First-principles data

With GFN1-xTB (tight binding), we obtain for CuIr8 [I4/mmm] a G_H of 64.27 GPa, an isotropic Young's modulus in the Voigt–Reuss–Hill (VRH) scheme of 171.1 GPa, a single-crystal elastic constant C11 of 275.1 GPa, a single-crystal elastic constant C12 of 119.5 GPa, a single-crystal elastic constant C13 of 114.1 GPa and a single-crystal elastic constant C33 of 274.0 GPa.